{"formula": "In5Rh", "sg": "Pmma", "case": "tin substitutional on indium (site 1 of 4), on 1 of 20 sublattice sites", "xc": "r²SCAN+SOC", "density of states N(E) averaged over approximately E_F ± 0.4 eV [states/eV per atom]": 0.325}
{"formula": "zircon VScO4", "case": "lead substitutional on scandium, x_Pb = 12.5%", "xc": "r²SCAN+rVV10", "total magnetic moment per cell [Bohr magnetons]": 1, "largest local magnetic moment (spin contribution) [Bohr magnetons]": 0.224}
{"formula": "AgPd5", "sg": "P4/mmm", "case": "(101) face, film thickness 10.7 Å", "xc": "hybrid DFT (HSE06)", "remark": "doubtful: it includes the strain energy of another functional's geometry", "specific surface energy [J/m²]": 1.39}
{"formula": "Pd2SrP4", "sg": "I4/mmm", "case": "(100) face, film thickness 10.3 Å", "xc": "mBEEF", "work function Φ [eV]": 4.59}